Simulation summary

When CuGaInPSe2 [Imm2, orthorhombic] is calculated with r2SCAN+rVV10, the net spin moment is 0.00 μ_B/atom.
When Al4H3LiO8 [P21/m, monoclinic] is calculated with r2SCAN meta-GGA, the net spin moment is 0.00 μ_B/atom.
We ran r2SCAN+rVV10 on KInSb4 (potassium indium antimonide) [Fdd2, orthorhombic] and found that its net spin moment is 0.00 μ_B/atom.
We ran r2SCAN+rVV10 on HgZn2BeSe4 (mercury zinc beryllium selenide) [I-42m, tetragonal] and found that its net spin moment is 0.00 μ_B/atom.
We ran r2SCAN meta-GGA on intermetallic HoV6Sn6 [P6/mmm, hexagonal] (remark: 4f moments left out) and found that its net spin moment is 0.00 μ_B/atom.
When Sc3SnB [Pm-3m] is calculated with r2SCAN meta-GGA, the net spin moment is 0.00 μ_B/atom.
When Hf(CN2)2 [Fddd] is calculated with GGA-PBEsol, the net spin moment is 0.00 μ_B/atom.
We ran r2SCAN+U on MgMoO4 (magnesium molybdenum oxide) [I4132, cubic] and found that its net spin moment is 0.00 μ_B/atom.
We ran HSE06 hybrid DFT on As3BiO6 [P213, cubic] and found that its net spin moment is 0.00 μ_B/atom.
We ran HSE06 hybrid DFT on Pb2ThZrO6 (lead thorium zirconium oxide) [Pmma, orthorhombic] and found that its net spin moment is 0.00 μ_B/atom.
We ran r2SCAN+rVV10 on MgBe2Si2 (magnesium beryllium silicide) [P-3m1, trigonal] and found that its net spin moment is 0.00 μ_B/atom.
When GdRuBe2B2 (gadolinium ruthenium beryllium boride) [Pbam, orthorhombic] is calculated with r2SCAN meta-GGA, the net spin moment is 1.10 μ_B/atom.
We ran r2SCAN meta-GGA on BMgO3Tl [P213, cubic] and found that its net spin moment is 0.00 μ_B/atom.
When In2Pb2Bi2Te [R-3m] is calculated with r2SCAN meta-GGA, the net spin moment is 0.00 μ_B/atom.
We ran r2SCAN meta-GGA on IrPTe [Pbca, orthorhombic] and found that its net spin moment is 0.00 μ_B/atom.
We ran vdW-DF-cx on Ti2NS2 [P-3m1] and found that its net spin moment is 0.00 μ_B/atom.